Simulation summary

compound; symmetry; case; theory; remark; result
θ-aluminum(III) oxide; C2/m, no. 12; Si_Al-V_Al associate; DFT-HSE06; "the host may rearrange around Si_Al–v_Al(+2); the host may rearrange around Si_Al–v_Al(+1)"; "ε(2+/+) − Ev 0.11 eV; Ec − ε(2+/+) 6.46 eV"
zinc-blende gallium monoarsenide; -; Se_As-V_As associate; DFT-HSE06; "the host may rearrange around Se_As–v_As(0); Se_As–v_As(-2) can rearrange into a lower defect; Se_As–v_As can rearrange into a lower defect"; "ε(0/2−) − Ev 1.25 eV; Ec − ε(0/2−) 0.10 eV"
WSnCu₆Se₈; F-43m, no. 216; N_Se center, Wyck. 16e, frac. coords [0.88, 0.88, 0.88]; r²SCAN with HSE06 band edges; -; "ε(0/−) − Ev 0.14 eV; Ec − ε(0/−) 0.91 eV"
Ba₈Al₁₀O₄₁B₁₂; P-1, no. 2; V_O center, on the 2i (0.32, 0.29, 0.09) site; DD-RSH-CAM; further charges may be stable; "ε(2+/0) − Ev 4.81 eV; Ec − ε(2+/0) 3.83 eV; ε(0/−) − Ev 7.81 eV; Ec − ε(0/−) 0.83 eV"
dimagnesium silicide; Fm-3m, no. 225; Li_Mg center; DD-RSH-CAM; -; "ε(0/−) − Ev 0.03 eV; Ec − ε(0/−) 0.52 eV"
AlGa₃P₄; I-42m, no. 121; V_P center; DD-RSH-CAM; further charges may be stable; "ε(3+/+) − Ev 0.22 eV; Ec − ε(3+/+) 2.15 eV; ε(+/−) − Ev 1.40 eV; Ec − ε(+/−) 0.97 eV"
ZnP2S6; C2/c; Dy on Zn's site; DFT-HSE06; 4f levels left out; "ε(+/0) − Ev 1.66 eV; Ec − ε(+/0) 1.38 eV; ε(0/−) − Ev 1.73 eV; Ec − ε(0/−) 1.31 eV"
HfZrO4; Pc; La on Hf's site next to Y on Zr's site, an ordered alloy; DFT-r2SCAN; the host may rearrange around La_Hf–Y_Zr(+1); ε(+/0) − Ev -0.10 eV